DFT results

Experimentally, Sc2O3 (Ia-3) has a cohesive energy of 7.07 eV per atom (heats of formation). Experimentally, Sc2O3 (cubic, Ia-3) has a density of 3.86 g/cm³ (293 K). With r2SCAN, we obtain for Sc2O3 [Pbcn] (no spin) a mass density of 4.06 g/cc and an energy of cohesion of 7.10 eV atom⁻¹. Calculations on Mn3Se2S [Pmmn] with r2SCAN+rVV10 yield a mass density of 5.30 g/cc, a decomposition energy (negative if stable) of 7 meV per atom and an energy of cohesion of 4.12 eV atom⁻¹. Calculations on MoCr3H4 [P6_3/mmc] with r2SCAN yield a mass density of 6.66 g/cc, an energy of cohesion of 3.09 eV atom⁻¹ and a Fermi-level density of states of 0.40 per eV per atom. Calculations on V3Rh5 [Amm2] with r2SCAN yield a mass density of 10.28 g/cc, an energy of cohesion of 5.57 eV atom⁻¹ and a Fermi-level density of states of 0.602 per eV per atom.